First-principles data

DFT-PBEsol gives Sr2Mg2SiGe [Ima2] a density of states within about 0.4 eV of the Fermi energy of 0.168 states/eV per atom, a GH of 32.10 GPa, a Hill Young's modulus EH of 77.38 GPa, a highest Γ-point phonon frequency of the simulation cell of 293.7 cm⁻¹, a ΔE relative to the P4mm configuration of -0.040 meV/atom and a νH of 0.205.
vdW-DF2 predicts that RuSe4 [C2/m] has a density of states within about 0.4 eV of the Fermi energy of 0.485 states/eV per atom.
DFT (LDA) predicts that MnIr3O8 [R-3m] (ε_[11-20] = +2%, uniaxial) has a density of states within about 0.4 eV of the Fermi energy of 0.699 states/eV per atom, a spin polarization near EF of 1.61 % and a largest atomic spin magnetic moment of 2.535 Bohr magnetons.
DFT-r2SCAN gives CuAg3Si2Se6 [P1] a density of states within about 0.4 eV of the Fermi energy of 0.117 states/eV per atom.